Calculated properties

r²SCAN predicts that Ni6WV (P4/mmm, #123) has a bulk modulus of 248 GPa.